Compound; Space group; Case; Method; Remark; Result; measured
MgScZrN3; Imm2, no. 44; (010) surface plane; DFT (r2SCAN); -; ionisation energy 4.05 eV; -
La2TiAu4O2; I4/mmm, no. 139; -; r²SCAN+rVV10; -; volume per atom 17.7 Å³/atom; -
Y2Mg3P4; P2/m, no. 10; -; r²SCAN+rVV10; -; "ρ 3.28 g/cm^3; energy above the convex hull of competing phases 56 meV per atom; atomization energy per atom 4.38 eV/atom"; -
BaMn3S4; P3121; -; DFT (r2SCAN); -; formation energy -1.44 eV/atom; -
BiRuF7; P21/c, no. 14; -; r²SCAN+rVV10; -; formation energy -2.28 eV/atom; -
TaNiB; Cmcm, no. 63; -; revTPSS; -; net magnetization 0.00 μB per atom; -
Fe2O3; Pmma, no. 51; couplings: orders-hse06, transition: Néel, kelvin: 300; HSE06 fit to orders, Monte Carlo; classical, and 1110 K with the quantum factor; Néel temperature TN from a fit to HSE06 energies of magnetic orderings 795 K; Fe2O3 (α, R-3c): Néel temperature 956 K (weak ferromagnet)
pyrite-type NiS2; -; double counting: fixed, kelvin: 600; PBEsol+DMFT at 600 K with a fixed double counting, paramagnetic; -; "largest persistent on-site moment along one axis in the paramagnetic DMFT solution 0.50 μ_B; maximum instantaneous local moment along a single axis (DMFT) 1.14 μ_B"; -
La2Tc3O9; C2/c, no. 15; -; hybrid DFT (HSE06); -; "calculated direct gap Eg^dir 1.56 eV; ρ 6.52 g/cm^3; energy above the convex hull of competing phases 46 meV per atom"; -
ScFeIr2; Fm-3m, no. 225; -; DFT (r2SCAN); -; "largest atomic magnetic moment 3.56 μ_B; magnetic polarization J 0.92 T; Fermi-level spin polarization magnitude 35 %; energy by which FM order is favored over the best competing order 122 meV per magnetic atom"; -
YAgIn; Pnma, no. 62; NM calculation; DFT (r2SCAN); -; "ρ 7.32 g/cm^3; atomization energy per atom 3.63 eV/atom; DOS at EF 0.447 per eV per atom"; -
CaCd7Al4As4S8; R3m, no. 160; -; r²SCAN+rVV10; -; energy above the convex hull of competing phases 40 meV per atom; -
Mg2BeB2C3; Amm2; (100) surface; r²SCAN+rVV10; -; E_surf 1.59 J/m^2; -
Cs2Au2Sn; I-42d; -; hybrid DFT (HSE06); -; "calculated direct gap Eg^dir 0.92 eV; calculated band gap including spin-orbit coupling 0.84 eV"; -
HfZn3; P-3m1, no. 164; -; DFT (r2SCAN); -; formation energy -0.22 eV/atom; -
Co2FeAl; Fm-3m; -; DFT (r2SCAN); -; K0 205 GPa; -